First-principles data

lanthanum vanadium oxide (La3V4O12) (No. 11); r2SCAN; largest atomic magnetic moment: 0.91 μ_B; spontaneous magnetization: 0.00 T; absolute value of the spin polarization at E_F: 1 %
niobium aluminum carbide (Nb3Al3C) (No. 227); r2SCAN; density ρ: 6.01 g/cc; energy above the convex hull of competing phases: 36 meV atom⁻¹; cohesive energy E_c: 5.89 eV/atom; N(E_F): 0.39 per eV per atom